When Si3H8* → SiH3SiHSiH3* + H* on Si-terminated PtSi(011) (b < a < c) with 6.3 Cl nm⁻² preadsorbed (1.58 nm² surface supercell) is calculated with harmonic transition-state theory on r2SCAN+rVV10//rev-vdW-DF2 (remark: the same calculation in rev-vdW-DF2 missed its lab check on clean surfaces' barriers; the surface itself rearranges), the log10(k1/s⁻¹), forward step, T = 200 °C is 2.6, the log10(k1/s⁻¹), forward step, T = 300 °C is 3.9, the log10(k1/s⁻¹), forward step, T = 400 °C is 4.9, the log10(k_rev/s⁻¹) at 300 °C, per site at unit coverages is 7.3 and the log10 of the reactive uptake coefficient at 300 °C, excluding site blocking by the layer is -9.7.
When the reaction Ru(dmpd)2* + H* → Ru(dmpd)* + Hdmpd* on Ru(0001) precovered with 10.1 H per nm² (1.59 nm² cell, Hdmpd: 2,4-dimethyl-1,3-pentadiene, dmpd: 2,4-dimethylpentadienyl) is calculated with harmonic transition-state theory on r2SCAN+rVV10//rev-vdW-DF2 (remark: the same calculation in rev-vdW-DF2 missed its lab check on clean surfaces' barriers; the barrier may be far too high, as the path may not begin at the reactant's lowest pose; the layer rearranges into a higher form than its reference, and a lower one may exist; the search may have missed a lower arrangement of the layer; the path may rise further; a lower path may have been missed; only an estimate, as no saddle converged; may be too fast, as any rise to the separated fragments isn't counted), the log10 of the forward rate coefficient in s⁻¹ per surface site at 200 °C, for unit coverages of the reactants is -0.8 and the log10 of the forward rate coefficient in s⁻¹ per surface site at 300 °C, for unit coverages of the reactants is 1.5.
We ran harmonic transition-state theory on RPBE//rev-vdW-DF2 on RhF3* dissociation to RhF2* and F* on the Al/Rh-terminated RhAl(110) surface at a preadsorbed Cl coverage of 3.0 nm⁻² (1.01 nm² surface supercell) (remark: the saddle has no imaginary mode on a rigid slab; the saddle is mainly another motion than the bond's breaking; further bonds break past the saddle) and found that its log10(k1/s⁻¹), forward step, T = 200 °C is 11.5, its log10(k1/s⁻¹), forward step, T = 300 °C is 12.0, its log10(k1/s⁻¹), forward step, T = 400 °C is 12.3 and its log10(k_rev/s⁻¹) at 300 °C, per site at unit coverages is 7.1.
When the Langmuir–Hinshelwood step ZnI(a) + H(a) → Zn(a) + HI(a) on the (111) face of Cu is calculated with harmonic transition-state theory on optB88-vdW//rev-vdW-DF2 (remark: the same calculation in rev-vdW-DF2 missed its lab check on barriers; an adsorbate has partly split; only an estimate, as no saddle converged), the log10 of the forward rate coefficient in s⁻¹ per surface site at 200 °C, for unit coverages of the reactants is -1.7, the log10 of the forward rate coefficient in s⁻¹ per surface site at 300 °C, for unit coverages of the reactants is 1.1 and the log10 of the forward rate coefficient in s⁻¹ per surface site at 400 °C, for unit coverages of the reactants is 3.1.
We ran harmonic transition-state theory on r2SCAN+rVV10//rev-vdW-DF2 on the reaction (CH3)3CNH2* → CH3C(CH2)(CH3)NH2* + H* on Ir(111) precovered with 6.8 Cl per nm² (1.03 nm² cell) (remark: the same calculation in rev-vdW-DF2 missed its lab check on clean surfaces' barriers; may be too fast, as any rise to the separated fragments isn't counted) and found that its log10(k1/s⁻¹), forward step, T = 200 °C is 7.3, its log10(k1/s⁻¹), forward step, T = 300 °C is 8.2 and its log10(k1/s⁻¹), forward step, T = 400 °C is 8.8.
We ran harmonic transition-state theory on optB88-vdW//rev-vdW-DF2 on the reaction Ti(N(CH3)2)Cl2* → TiCl2* + N(CH3)2* on Si-terminated C49-TiSi2(021) (axes a < c < b) (remark: the same calculation in rev-vdW-DF2 missed its lab check on barriers) and found that its log10(k1/s⁻¹), forward step, T = 200 °C is 10.1, its log10(k1/s⁻¹), forward step, T = 300 °C is 10.5, its log10(k1/s⁻¹), forward step, T = 400 °C is 10.8 and its log10(k_rev/s⁻¹) at 300 °C, per site at unit coverages is 8.2.
We ran harmonic transition-state theory on optB88-vdW//rev-vdW-DF2 on the H-elimination step Mo((CH3)3CN)2(N(CH3)2)2* → Mo((CH3)3CN)2(CH3NCH2)(N(CH3)2)* + H* on an Mo(321) surface carrying 5.4 Si atoms nm⁻² (1.67 nm² surface supercell) (remark: the same calculation in rev-vdW-DF2 missed its lab check on clean surfaces' barriers; may be too fast, as any rise to the separated fragments isn't counted) and found that its log10(k1/s⁻¹), forward step, T = 200 °C is 8.6, its log10(k1/s⁻¹), forward step, T = 300 °C is 9.5, its log10(k1/s⁻¹), forward step, T = 400 °C is 10.2 and its common logarithm of the reaction probability per molecule striking the surface from the gas at 300 °C is 0.0.
When SiH3Br* dissociation to SiH2Br* and H* on Mo/Si-terminated t-MoSi2(110) is calculated with harmonic transition-state theory on rev-vdW-DF2 (remark: this method missed its lab check on barriers; it probably has a faster way to split; the saddle is mainly another motion than the bond's breaking; further bonds break past the saddle), the log10(k1/s⁻¹), forward step, T = 200 °C is 8.5, the log10(k1/s⁻¹), forward step, T = 300 °C is 9.3, the log10(k1/s⁻¹), forward step, T = 400 °C is 9.9, the log10(k_rev/s⁻¹) at 300 °C, per site at unit coverages is 9.1 and the common logarithm of the reaction probability per molecule striking the surface from the gas at 300 °C is 0.0.
We ran harmonic transition-state theory on RPBE//rev-vdW-DF2 on the reaction ScBr* + H* → Sc* + HBr* on Sc/Si-terminated ScSi(010) (axes c < a < b) (remark: the path's real top is probably higher; a lower minimum lies just before the saddle; only an estimate, as no saddle converged) and found that its log10 of the forward rate coefficient in s⁻¹ per surface site at 200 °C, for unit coverages of the reactants is -19.7, its log10 of the forward rate coefficient in s⁻¹ per surface site at 300 °C, for unit coverages of the reactants is -13.8 and its log10 of the forward rate coefficient in s⁻¹ per surface site at 400 °C, for unit coverages of the reactants is -9.7.
We ran harmonic transition-state theory on optB88-vdW//rev-vdW-DF2 on the reaction H2* + I* → HI* + H* on Al/Cu-terminated η2-CuAl(001) (axes b < c < a) (remark: the same calculation in rev-vdW-DF2 missed its lab check on barriers) and found that its log10 of the forward rate coefficient in s⁻¹ per surface site at 200 °C, for unit coverages of the reactants is -3.8, its log10 of the forward rate coefficient in s⁻¹ per surface site at 300 °C, for unit coverages of the reactants is -1.3, its log10 of the forward rate coefficient in s⁻¹ per surface site at 400 °C, for unit coverages of the reactants is 0.5 and its log10(k_rev/s⁻¹) at 300 °C, per site at unit coverages is 12.6.
When the CHCHCHCHCCH* fragmentation step giving CHCHCH* + CHCCH* on a HfN(100) slab with an Hf/N mixed termination is calculated with harmonic transition-state theory on rev-vdW-DF2 (remark: this method missed its lab check on barriers), the log10(k1/s⁻¹), forward step, T = 200 °C is 0.0, the log10(k1/s⁻¹), forward step, T = 300 °C is 2.4, the log10(k1/s⁻¹), forward step, T = 400 °C is 4.0 and the log10(k_rev/s⁻¹) at 300 °C, per site at unit coverages is 5.8.
We ran harmonic transition-state theory on rev-vdW-DF2 on the reaction Al(iPr-amd)* → Al* + iPr-amd* on Al-terminated Ni2Al3(10-11) (iPr-amd: N,N'-diisopropylacetamidinate) (remark: this method missed its lab check on barriers; DFT didn't follow the whole path) and found that its log10(k1/s⁻¹), forward step, T = 200 °C is 4.4, its log10(k1/s⁻¹), forward step, T = 300 °C is 6.1, its log10(k1/s⁻¹), forward step, T = 400 °C is 7.2 and its log10(k_rev/s⁻¹) at 300 °C, per site at unit coverages is -0.1.
We ran harmonic transition-state theory on RPBE//rev-vdW-DF2 on the reaction Ni(acac)2* → Ni(CH3C(O)CC(CH3)O)(acac)* + H* on Al/Ni-terminated NiAl(110) precovered with 4.9 C2H5 per nm² (1.64 nm² cell, acac: acetylacetonate) (remark: may be too fast, as any rise to the separated fragments isn't counted; the reactant is unbound in this method, so this means little) and found that its log10(k1/s⁻¹), forward step, T = 200 °C is -34.7, its log10(k1/s⁻¹), forward step, T = 300 °C is -26.9 and its log10(k1/s⁻¹), forward step, T = 400 °C is -21.4.
We ran harmonic transition-state theory on rev-vdW-DF2 on the surface step NH3* + Cl* → NH2* + HCl* on the Al/Cu-terminated (101) surface of θ-CuAl2 (remark: this method missed its lab check on barriers) and found that its log10 of the forward rate coefficient in s⁻¹ per surface site at 200 °C, for unit coverages of the reactants is -0.7, its log10 of the forward rate coefficient in s⁻¹ per surface site at 300 °C, for unit coverages of the reactants is 1.7, its log10 of the forward rate coefficient in s⁻¹ per surface site at 400 °C, for unit coverages of the reactants is 3.4 and its log10(k_rev/s⁻¹) at 300 °C, per site at unit coverages is 10.6.
We ran harmonic transition-state theory on r2SCAN+rVV10//rev-vdW-DF2 on the reaction Al(CH3CH(CH2)CH3)2(CH3)* → Al(CH3CH(CH2)CH3)(CH3)* + CH3CH(CH2)CH3* on Al-terminated D023-ZrAl3(110) (remark: the same calculation in rev-vdW-DF2 missed its lab check on barriers; no saddle, as the path falls straight to the products) and found that its log10(k1/s⁻¹), forward step, T = 200 °C is 10.8, its log10(k1/s⁻¹), forward step, T = 300 °C is 11.2, its log10(k1/s⁻¹), forward step, T = 400 °C is 11.5, its log10(k_rev/s⁻¹) at 300 °C, per site at unit coverages is 9.8 and its common logarithm of the reaction probability per molecule striking the surface from the gas at 300 °C is 0.0.
We ran harmonic transition-state theory on RPBE//rev-vdW-DF2 on the reaction Al(acac)(CH3)* → Al(acac)* + CH3* on Rh(100) (acac: acetylacetonate) and found that its log10(k1/s⁻¹), forward step, T = 200 °C is 3.2, its log10(k1/s⁻¹), forward step, T = 300 °C is 4.7, its log10(k1/s⁻¹), forward step, T = 400 °C is 5.8 and its log10(k_rev/s⁻¹) at 300 °C, per site at unit coverages is 8.9.